Compound	System	Theory	Remark	Result
amorphous SiBCN with 8% H (modelled as Si28B24N54C8H10)	reaction B-C + H2O → B-OH + H-C of one molecule with one B-C bond, at one 1.61 Å bond picked as typical, with the attacked B bonded to 2 N and 1 C, and the leaving C to 1 B and 3 Si at angles of 102°, 110° and 132° to the bond, at the transition state	r2SCAN+rVV10	the glass is a bond-switching model; other bonds change too; a higher saddle may lie on the way	Bader charge of the attacked B 2.31 e; Bader charge of the leaving C -2.64 e; Bader charge of the molecule's O -1.46 e; Bader charge of the transferred H 0.47 e
Si$_{28}$B$_6$P$_4$O$_{75}$ glass (a borophosphosilicate with Si, B and P in the atomic proportions 14:3:2)	reaction B-O + H2 → B-H + H-O of one molecule with one B-O bond, at one 1.37 Å bond picked for a low transition state, with the attacked B bonded to 3 O, and the leaving O to 1 B and 1 Si at an angle of 129° to the bond, at the transition state	r2SCAN+rVV10	the glass is a bond-switching model; the highest of 2 saddles	Bader charge of the attacked B 2.38 e; Bader charge of the leaving O -1.53 e; Bader charge of the molecule's attacking H -0.53 e; Bader charge of the transferred H 0.51 e
borosilicate glass with a 4:15 molar ratio of boron to silicon (model composition Si$_{30}$B$_8$O$_{72}$)	reaction B-O + NH3 → B-NH2 + H-O of one molecule with one B-O bond, at one 1.37 Å bond picked for a low product, with the attacked B bonded to 3 O, and the leaving O to 2 B at an angle of 130° to the bond, in the product	r2SCAN+rVV10	the glass is a bond-switching model	Bader charge of the attacked B 2.38 e; Bader charge of the leaving O -1.46 e; Bader charge of the molecule's N -1.64 e; Bader charge of the transferred H 0.65 e